Calculated properties

Task: estimate the PBEsol result for the tetragonal Pb3Sn2S4Se(1 0 0) surface (space group I4mm, No. 107) (thickness t = 4.2 Å).
Answer: calculated bandgap energy 1.46 eV

Q: What does r2SCAN give for YNiZn3 (space group P21/m)?
A: The shortest interatomic contact is 2.365 Å.

Q: What does MACE-MPA-0 (machine-learned potential) give for trigonal Zr3RuZn2 (space group P-3m1, No. 164)?
A: The C44 is 35.66 GPa, the VRH Poisson's ratio is 0.356, the longitudinal wave velocity of the polycrystalline aggregate is 4.936 km/s, the transverse wave speed c_T in a polycrystalline solid is 2.336 km/s and the θ_D from the mean sound velocity is 297.6 K.

Task: estimate the PBEsol result for rhombohedral Cd2Zn3S3Se2 (space group R3m, No. 160).
Answer: formation energy from the elements -0.66 eV/atom

Q: What does r2SCAN give for P at the Se position (P_Se) (site 1 of 2) in orthorhombic BaGa2Se4 (space group Cccm, No. 66) (substitution level 1/16)?
A: The cell spin magnetic moment is 1 μB and the largest on-site spin moment is 0.449 μB.

Task: estimate the PET-OMAD-S (machine-learned potential) result for beta-Mn-type Pd3Ag2S.
Answer: V/N 15.5 Å^3/atom

Q: What does HISS give for Sn at the Ga position (Sn_Ga) in trigonal Pt2Ga2Al (space group P-3m1, No. 164) (substitution level 1/18)?
A: The N(E) within ~0.4 eV of E_F is 0.152 states/eV per atom.

Task: estimate the PBEsol result for the triclinic La3AuS6(1 1 0) surface (space group P-1, No. 2) (thickness t = 7.1 Å).
Answer: IP 5.41 eV

Q: What does r²SCAN+rVV10 give for the cubic RbKMnF6(1 1 0) surface (space group F-43m, No. 216) (thickness t = 5.9 Å)?
A: The largest on-site spin moment is 2.554 μB.

Task: estimate the HSE06 result for the (10-10) surface of MgY2S3 (space group P-3m1) (9.8 Å film).
Answer: work function φ 3.69 eV

Q: What does HSE06 give for the (110) surface of RbScO2 (space group I-42d) (8.4 Å film)?
A: The mean nearest-neighbour (NN) spacing is 2.148 Å, the film thickness t from the outermost nuclear positions is 6.934 Å and the shortest interatomic contact is 1.832 Å.

Q: What does PBEsol give for the tetragonal Ta2NbO6(0 0 1) surface (space group P42/mnm, No. 136) (thickness t = 13.0 Å)?
A: The surface energy γ is 1.83 J m-2.

Task: estimate the HSE03 result for In at the Sn position (In_Sn) in rhombohedral ScFe2SnO6 (space group R3, No. 146) (substitution level 1/4).
Answer: largest on-site spin moment 4.116 μB

Task: estimate the CAM-B3LYP result for orthorhombic MgZnO2 (space group Pmm2, No. 25).
Answer: calculated largest eigenvalue gap in the neighborhood of the Fermi level 6.609 eV and calculated highest occupied to lowest unoccupied eigenvalue gap 6.609 eV
Measurements on Mg0.5Zn0.5O (alloy) find a band gap of 4.5 eV (film).

Q: What does OFR2 give for Te substituting for Cd in CdSe (space group Fm-3m) (1 in 16)?
A: The N(E) within ~0.4 eV of E_F is 0.152 states/eV per atom.

Q: What does HSE06 give for tetragonal Ba4Al (space group I4/m, No. 87)?
A: The N(E) within ~0.4 eV of E_F is 0.861 states/eV per atom.

Q: What does LDA give for the orthorhombic ZrTi2WN2(0 1 0) surface (space group Amm2, No. 38) (thickness t = 10.4 Å) (remark: doubtful: it includes the strain energy of another functional's geometry)?
A: The surface energy γ is 2.49 J m-2.

Q: What does PET-OMat-S (machine-learned potential) give for the (11-20) surface of NiAgCu3 (space group R3m) (5.2 Å film)?
A: The surface energy γ is 1.42 J m-2.

Q: What does DD-r²SCANH give for MnCdAl4O8 (space group F-43m)?
A: The calculated bandgap energy is 5.29 eV.

Q: What does r²SCAN+rVV10 give for hexagonal Zr3MnAl3Si2 (space group P-62m, No. 189)?
A: The calculated bandgap energy is 0.00 eV.

Task: estimate the r2SCAN result for TaNi5 (space group Cmmm).
Answer: N(E) within ~0.2 eV of E_F 0.795 states/eV per atom

Task: estimate the SevenNet-0 (machine-learned potential) result for orthorhombic CaCoGa4 (space group Cmcm, No. 63).
Answer: formation energy from the elements -0.40 eV/atom

Task: estimate the MACE-MPA-0 (machine-learned potential) result for In at the Ti position (In_Ti) in tetragonal Ti2Ag (space group I4/mmm, No. 139) (substitution level 1/18).
Answer: ΔE_sub 0.20 eV

Task: estimate the r2SCAN result for the tetragonal Ti2Fe(1 1 0) surface (space group I4/mmm, No. 139) (thickness t = 10.4 Å).
Answer: N(E) within ~0.2 eV of E_F 0.836 states/eV per atom